Computed values

At the MS1 level, a zirconium-on-niobium substitution (Zr_Nb) in Ti₄NbAl₁₁ (P4mm) (1/4 substitution) (remark: doubtful: it includes the strain energy of another functional's geometry) shows an energy of substitution of 0.05 eV.
According to HSE, Fe substituting for Cu (6-fold site) in Ti3Cu3O (Fd-3m) (1 in 12) (remark: doubtful) has an energy of substitution of -0.67 eV.
At the HSE level, a germanium-on-carbon substitution (Ge_C) (next to 4 Si) in TiSi₄C₅ (Imm2) (1/25 substitution) (remark: doubtful: the cell isn't fully relaxed) shows an energy of substitution of 3.40 eV.
According to rVV10, an arsenic-on-selenium substitution (As_Se) (site 4 of 5) in HfSn₄Se₁₀ (C2/m) (1/20 substitution) (remark: doubtful: it relaxed to a cell whose proportions differ from the given one's by over 8%) has an energy of substitution of 1.23 eV.
At the DFT-LDA level, a germanium-on-tin substitution (Ge_Sn) in strontium orthostannate (P4₂/ncm) (1/4 substitution) (remark: doubtful: it includes the strain energy of another functional's geometry) shows an energy of substitution of -0.13 eV.
At the MACE-MPA-0 (machine-learned potential) level, an iron-on-zirconium substitution (Fe_Zr) in zirconium monosulfide (P4/nmm) (1/16 substitution) shows an energy of substitution of 2.09 eV.
At the HSE level, a germanium-on-gallium substitution (Ge_Ga) in Ta₄GaTe₄Se₄ (F4̄3m) (1/4 substitution) shows an energy of substitution of 1.36 eV.
According to SG4, a zinc-on-aluminum substitution (Zn_Al) (site 1 of 3) in Mg₅Al₉ (R3̄m) (1/36 substitution) has an energy of substitution of -0.16 eV.
At the PET-OMat-S (machine-learned potential) level, Re substituting for Si in C54 TiSi2 (Fddd) (1 in 24) shows an energy of substitution of 1.37 eV.
At the r²SCAN level, a gadolinium-on-lanthanum substitution (Gd_La) in LaY₂Ni₄Zn₂ (C2/m) (1/4 substitution) shows an energy of substitution of 0.06 eV.
At the MS1 level, an antimony-on-germanium substitution (Sb_Ge) in Cu₇Ge (Fm3̄m) (1/4 substitution) (remark: doubtful: it includes the strain energy of another functional's geometry) shows an energy of substitution of 0.62 eV.
According to SCAN, a cobalt-on-nickel substitution (Co_Ni) in NiZnAs (F4̄3m) (1/8 substitution) (remark: doubtful: it includes the strain energy of another functional's geometry) has an energy of substitution of 0.69 eV.
At the N12 level, a titanium-on-gallium substitution (Ti_Ga) in LiZn₂GaSe₄ (I4̄2m) (1/4 substitution) (remark: doubtful: it includes the strain energy of another functional's geometry) shows an energy of substitution of 0.07 eV.
According to TM, Co substituting for Fe in FeIr7 (I4/mmm) (1 in 4) (remark: doubtful: it includes the strain energy of another functional's geometry) has an energy of substitution of 0.38 eV.
According to r²SCAN, an iron-on-cobalt substitution (Fe_Co) (4-fold site) in Hf₂Co₁₂Si₇ (P6̄) (1/24 substitution) has an energy of substitution of -0.04 eV.
According to HSE, a tungsten-on-copper substitution (W_Cu) in tetragonal SrCuO₂ (1/8 substitution) has an energy of substitution of -3.26 eV.
According to rMS-RPBEl, a molybdenum-on-titanium substitution (Mo_Ti) in TiRu₂Ni₂Al₃ (Cm) (1/4 substitution) (remark: doubtful: it includes the strain energy of another functional's geometry) has an energy of substitution of 2.18 eV.
At the PET-OMAD-S+D3(BJ) (machine-learned potential) level, a scandium-on-calcium substitution (Sc_Ca) in calcium tellurate (P2/c) (1/8 substitution) shows an energy of substitution of -1.67 eV.
At the HSE level, Mg substituting for Ca (14-fold site) in Ca9Sn3O2 (P-3m1) (1 in 18) shows an energy of substitution of 1.22 eV.
At the r2SCAN+rVV10 level, Zn substituting for Co (site 2 of 2) in Co3Ni (I4/mmm) (1 in 24) (remark: doubtful: it includes the strain energy of another functional's geometry) shows an energy of substitution of 0.16 eV.
According to r²SCAN, a carbon-on-silicon substitution (C_Si) (site 1 of 7) in ordered Sn₀.₂₅Ge₀.₃₁₂₅Si₀.₄₃₇₅ (Cm) (1/14 substitution) has an energy of substitution of 2.13 eV.
At the DFT-LDA level, a manganese-on-iron substitution (Mn_Fe) in rhombohedral BFO (R3c) (1/6 substitution) (remark: doubtful: it includes the strain energy of another functional's geometry) shows an energy of substitution of -0.87 eV.
At the r2SCAN+SOC level, a gallium-on-mercury substitution (Ga_Hg) (next to 2 Se and 2 Te) in Cd₂Hg₄Se₃Te₃ (Cm) (1/12 substitution) (remark: doubtful: it includes the strain energy of another functional's geometry) shows an energy of substitution of -0.13 eV.
According to r²SCAN, a rhenium-on-zinc substitution (Re_Zn) in chalcopyrite zinc tin phosphide (1/8 substitution) has an energy of substitution of 2.18 eV.
According to r²SCAN, a silicon-on-nitrogen substitution (Si_N) (site 1 of 4) in ordered Hf₀.₅Ti₂.₅N₂O₃ (Cm) (1/12 substitution) has an energy of substitution of 6.02 eV.
At the r²SCAN level, a phosphorus-on-selenium substitution (P_Se) in a sheet of PtTa₂S₄Se₂ (1/10 substitution) shows an energy of substitution of 1.24 eV.
At the MACE-MPA-0 (machine-learned potential) level, a bismuth-on-scandium substitution (Bi_Sc) (site 2 of 2) in Sc₆SiSe₃S₂ (C2/m) (1/18 substitution) shows an energy of substitution of 3.90 eV.
According to rev-vdW-DF2, a palladium-on-gold substitution (Pd_Au) (site 2 of 2) in ScRhAu₂ (I4̄m2) (1/16 substitution) (remark: doubtful: it includes the strain energy of another functional's geometry) has an energy of substitution of 0.04 eV.
At the r2SCAN+SOC level, a bismuth-on-palladium substitution (Bi_Pd) in C11b Ti₂Pd (1/9 substitution) (remark: doubtful) shows an energy of substitution of 1.81 eV.
According to r2SCAN+rVV10+SOC, an antimony-on-sulfur substitution (Sb_S) (site 3 of 3) in ordered W₀.₇₅Mo₀.₂₅S₀.₇₅Te₁.₂₅ (P1) (1/6 substitution) (remark: doubtful: it includes the strain energy of another functional's geometry) has an energy of substitution of 2.18 eV.
At the GGA-PBEsol level, a vanadium-on-niobium substitution (site 2 of 2) in NbIr (Pmma) (1/12 substitution) shows an energy of substitution of 0.23 eV.
At the r²SCAN level, an indium-on-magnesium substitution (In_Mg) (site 1 of 3) in wadsleyite (magnesium orthosilicate) (Imma) (1/8 substitution) shows an energy of substitution of 6.18 eV.